| compound | space group | method | bulk modulus [GPa] |
|---|---|---|---|
| GaAlAsBi | #26 | DFT-PBEsol | 53 |